We ran DD-PBE0 on HSE06 geometries on substitutional Co on the Al site in α-Al₂O₃ (charge -1, spin 3/2, about C3 symmetry, nucleus: Al with 6 O at 1.89 to 1.93 Å, 2.7 Å from the atom with the most spin) (remark: the isotropic part lacks core polarization) and found that its ²⁷Al Fermi contact coupling A_iso is -0.24 MHz and its axial part b of the aluminum-27 hyperfine interaction (A∥ = A_iso + 2b) is 0.95 MHz.